We ran DFT (r2SCAN) on a P_Al center in sapphire (aluminium oxide) (spin magnetic moments of 1 and 0 μB in charge states -3 and -4, respectively) (remark: one charge is never the lowest (negative U); an unsure charge correction) and found that its offset ΔQ of the potential energy curve minima for charge states -3 and -4 is 2.85 amu^½ Å and its largest atomic displacement between the -3 and -4 charge states is 0.26 angstrom. We ran DFT (r2SCAN) on a Pt_Ga center in hexagonal gallium(III) nitride (spin magnetic moments of 1 and 2 μB in charge states +2 and +1, respectively) and found that its offset ΔQ of the potential energy curve minima for charge states +2 and +1 is 2.07 amu^½ Å and its largest atomic displacement between the +2 and +1 charge states is 0.12 angstrom. We ran DFT (r2SCAN) on a P_Si center in β-silicon nitride [P63/m] (spin magnetic moments of 0 and 1 μB in charge states -1 and -2, respectively) (remark: it has rearranged away from the named sites; one charge is never the lowest (negative U)) and found that its offset ΔQ of the potential energy curve minima for charge states -1 and -2 is 2.77 amu^½ Å and its largest atomic displacement between the -1 and -2 charge states is 0.42 angstrom. We ran HISS on a Te_O center in m-hafnium dioxide (at the O site with 4 Hf neighbors (average distance 2.20 Å), spin moment 1 μB in the +5 charge state and 0 μB in the +4 charge state, with the +4 charge state in a metastable structure) (remark: it has rearranged away from the named sites; one charge is never the lowest (negative U); an unsure charge correction) and found that its offset ΔQ of the potential energy curve minima for charge states +5 and +4 is 3.45 amu^½ Å and its largest atomic displacement between the +5 and +4 charge states is 0.28 angstrom. We ran hybrid DFT (HSE06) on Pd on Si's site in zinc-blende SiGe [F-43m] (an ordered alloy, net spin 1 μB at charge -1 and 0 μB at charge -2) (remark: the spin is unsure) and found that its offset ΔQ of the potential energy curve minima for charge states -1 and -2 is 3.60 amu^½ Å and its largest atomic displacement between the -1 and -2 charge states is 0.22 angstrom. We ran DFT (r2SCAN) on a V_O center in hafnon (hafnium orthosilicate) (spin magnetic moments of 0 and 1 μB in charge states +2 and +1, respectively) (remark: one charge is never the lowest (negative U)) and found that its offset ΔQ of the potential energy curve minima for charge states +2 and +1 is 6.89 amu^½ Å and its largest atomic displacement between the +2 and +1 charge states is 0.84 angstrom. We ran HISS on a Pt_Ga center in CuAu-I ordered InGaAs2 [P-4m2] (spin magnetic moments of 0 and 1 μB in charge states +1 and 0, respectively) (remark: the spin is unsure) and found that its offset ΔQ of the potential energy curve minima for charge states +1 and 0 is 1.88 amu^½ Å and its largest atomic displacement between the +1 and 0 charge states is 0.07 angstrom. When V_Si–In_Si in diamond cubic silicon (spin magnetic moments of 1 and 2 μB in charge states 0 and -1, respectively) is calculated with DD-r²SCAN (remark: it has rearranged away from the named sites; the spin is unsure), the offset ΔQ of the potential energy curve minima for charge states 0 and -1 is 0.66 amu^½ Å and the largest atomic displacement between the 0 and -1 charge states is 0.03 angstrom. We ran DFT (r2SCAN) on a Te_O center in beta-gallia [C2/m] (at the O site with 3 Ga neighbors (average distance 1.91 Å), spin moment 1 μB in the +5 charge state and 0 μB in the +4 charge state) (remark: it has rearranged away from the named sites; one charge is never the lowest (negative U); the same atoms are lower as another defect; an unsure charge correction) and found that its offset ΔQ of the potential energy curve minima for charge states +5 and +4 is 4.14 amu^½ Å and its largest atomic displacement between the +5 and +4 charge states is 0.28 angstrom. We ran hybrid DFT (HSE06) on an O vacancy near the interface of HfO2/SiO2 on Si(001) (1.6 Å into the amorphous HfO2 from interface 2, the first interface of SiO2 with HfO2, at a site bonded to 3 Hf) (remark: one site in one model; one charge is only metastable; the glass itself may hold the carrier; the defect moves or rebonds away from this site; this method missed its lab check; includes rebonding) and found that its total mass-weighted displacement, +1/0 is 19.8 amu^½ Å. We ran HISS on an Ag_Ti center in rutile (titania) (spin magnetic moments of 1 and 0 μB in charge states -2 and -3, respectively) (remark: depends on the cell's size) and found that its offset ΔQ of the potential energy curve minima for charge states -2 and -3 is 1.74 amu^½ Å and its largest atomic displacement between the -2 and -3 charge states is 0.18 angstrom. We ran hybrid DFT (HSE06) on an N vacancy near the interface of Al2O3 on GaN(0001) (1.5 Å into the GaN from interface 1, the Ga face, (0001), of GaN against Al2O3, at a site bonded to 4 Ga) (remark: one site in one model; one charge is only metastable; the defect moves or rebonds away from this site; includes a wider rearrangement of the stack; this method missed its lab check; includes rebonding) and found that its total mass-weighted displacement, +1/-1 is 18.0 amu^½ Å.